According to LAK on r2SCAN geometries, an O atom (bonded to 1 In and 2 Ga; to 2 In and 2 Ga without the defect; 2.51 Å from the defect) at an O vacancy (charge +2; the missing O was bonded to 1 In and 2 Ga; nearest metals Ga at 2.4 Å, In at 2.5 Å, Ga at 2.5 Å, In at 3.1 Å and Ga at 3.6 Å) in amorphous In-Ga oxide (In:Ga = 1:2) (remark: such values missed their lab check; a learned potential made the glass; includes a lasting rearrangement of the glass) has a quadrupole coupling C_Q of ¹⁷O of 5.00 MHz.
At the harmonic transition-state theory on RPBE//rev-vdW-DF2 level, the reaction Hf(NH2)(Cp)* → HfCp(NH)* + H* on Hf/N-terminated HfN(100) (remark: the barrier may be too low, as DFT didn't follow the whole path) shows a log10 of the forward rate constant in s⁻¹ (200 °C) of 6.3, a log10 of the forward rate constant in s⁻¹ (300 °C) of 7.4, a log10 of the forward rate constant in s⁻¹ (400 °C) of 8.3 and a log10 of the backward rate constant in s⁻¹ (300 °C, per site at unit coverages) of 2.7.